{"formula": "SnAuScLi", "sg": "No. 216", "xc": "r²SCAN+SOC", "V/N [Å³/atom]": 18}